First-principles data

According to r2SCAN, neutral V_N (site 1 of 8) in Al₄GaIn₃N₈ in #6 (32-atom cell) has an average outward breathing displacement of the defect's nearest neighbours of 0.036 angstrom and a largest displacement of a host atom of 0.344 angstrom.

At the r2SCAN+D4 level, a (100) slab of AlIn₄P₅ in #119 (8.2 Å film) shows a VBM depth below vacuum of 5.51 eV.

According to r2SCAN, neutral V_Ni in Ir₃NiSi₂ in #115 (24-atom cell, from the pure elements) has a formation energy of 1.64 eV.

At the vdW-DF-C09 level, Nb₃Pt₂Ta₂Ti in #5 (remark: doubtful: it includes the strain energy of another functional's geometry) shows a ΔHf of -0.48 eV atom⁻¹.

At the optB88-vdW level, a (010) film of Y2NiGe (about 8 Å thick (on the ordered crystal's own axes), with Pt for the outermost Ni) shows a vacuum work function of 3.25 eV.

According to MACE-MPA-0+D3(BJ) (machine-learned potential), Pd_As in As₂Cd in #98 (1 in 16) has a ΔE_sub of 0.79 eV.

At the rSCAN level, a neutral Si vacancy (10-fold site) in ZrTiPt2Si2 in R3m (24-atom cell, from the pure elements) (remark: doubtful: it includes the strain energy of another functional's geometry) shows a formation energy of 3.75 eV.

According to vdW-DF-cx, a neutral P vacancy (site 2 of 2) in Y8P3S4 in C2/m (30-atom cell) has a density of states within about 0.4 eV of the Fermi energy of 0.423 states/eV per atom.

At the HSE06 level, a (110) slab of Ge₂STe in #11 (9.9 Å film) shows a computed E_gap of 1.20 eV.

At the r2SCAN+rVV10 level, a (112̄0) slab of Al₄InN₂P₃ in #160 (7.3 Å film) shows an electron affinity of 4.10 eV.

According to rVV10, neutral V_In (site 1 of 4) in In₂SSe in #44 (32-atom cell, from the pure elements) has a formation energy of 2.47 eV.

At the r2SCAN level, neutral V_O (site 1 of 2) in NaO₆Pb₂Sc in #146 (30-atom cell, from the pure elements) shows a formation energy of 2.18 eV.

According to PBEsol, a neutral Te vacancy (site 1 of 3) in Pb4SeTe3 in C2/m (48-atom cell, from the pure elements) has a formation energy of 2.12 eV.

According to mBEEF, a (112̄0) slab of NiSi₂Sr in #160 (3.9 Å film) has a density of states within about 0.2 eV of the Fermi energy of 0.521 states/eV per atom.

According to PET-OMat-S (machine-learned potential), a (100) slab of Al₂Co₂Ni₃ in #12 (11.2 Å film) has a surface energy γ of 2.31 J/m².

According to PBEsol, AlMn in #51 has a lattice parameter a of 12.80 angstrom, a b of 2.731 angstrom, a lattice constant c of 4.376 angstrom, a ρ of 5.335 g/cm^3, an average nearest-neighbor distance of 2.566 angstrom and a minimum interatomic distance of 2.546 angstrom. When AlMn (τ (L1_0), P4/mmm) is measured, the density is 5.2 g/cm³.

At the PBEsol level, a neutral Ag vacancy (site 5 of 7) in Ag13In3 in Amm2 (32-atom cell) shows a density of states within about 0.4 eV of the Fermi energy of 0.271 states/eV per atom.

According to GAM, Hf₃N₈Sc₆Ti in #8 has a density of states within about 0.4 eV of the Fermi energy of 0.363 states/eV per atom.

According to HSE06, a (112̄0)-oriented film of Al₂CaPt (about 9 Å thick (on the ordered crystal's own axes), with Ga for the outermost Al) has a density of states within about 0.2 eV of the Fermi energy of 0.387 states/eV per atom.

According to MS1, Se_F in FLaS in #187 (1 in 18) has a total spin moment ms of the cell of 0.999 μ_B and a maximum atom-resolved spin moment of 0.270 μ_B.

At the HSE12s level, the (100) surface of Mg2Cd3S5 in I-4m2 (4.1 Å film) shows a computed smallest direct gap of 3.517 eV.

According to HSE06, a (110) slab of Ag₃Se₄Te in #31 (11.0 Å film) has a computed smallest direct gap of 0.736 eV.

According to r2SCAN, Y4InSe2S in I4/mmm has a density of states within about 0.4 eV of the Fermi energy of 0.273 states/eV per atom, an isotropic shear modulus μ (Hill approximation) of 44.60 GPa, an isotropic Young's modulus in the Voigt–Reuss–Hill (VRH) scheme of 111.3 GPa, a c11 of 175.6 GPa, a c12 of 22.99 GPa and a c13 of 21.18 GPa.

At the SCAN level, Te_S in MgO₄S in #82 (1 in 4) shows a median energy of optical excitations of 12.28 eV.

According to r2SCAN, the (11-20) surface of CaPtZn2 in R3m (6.5 Å film) has an average nearest-neighbor distance of 2.611 angstrom, a film thickness (nucleus to nucleus) of 4.777 angstrom and a minimum interatomic distance of 2.511 angstrom.

According to HSE06, a neutral Te-on-S antisite (site 3 of 3) in a sheet of Hf2S3Te (36-atom cell, from the pure elements) (remark: doubtful: it includes the strain energy of another functional's geometry) has a formation energy of 1.20 eV.

At the HSE06 level, Hf_Zr (next to 10 Ge) in GaGe₇Zr₄ in #5 (1 in 16) shows a density of states within about 0.4 eV of the Fermi energy of 0.195 states/eV per atom.

At the MACE-MPA-0 (machine-learned potential) level, the (11-20) surface of SrCa2Zn2Si2 in R-3m (6.3 Å film) shows a surface energy γ of 0.80 J/m².

At the rVV10 level, AsClTe in #186 shows a ΔHf of -0.44 eV atom⁻¹.

At the HSEsol level, BIr₄Mg₂Sc₂ in #139 shows a density of states within about 0.4 eV of the Fermi energy of 0.188 states/eV per atom.

According to r2SCAN, AcCl₄Cs in #227 (remark: doubtful) has a hole effective mass (harmonic mean over directions) of 3.241 m0.

At the r2SCAN level, a (100) slab of As₂Sc₃Se in #71 (7.6 Å film) shows a density of states within about 0.2 eV of the Fermi energy of 0.496 states/eV per atom.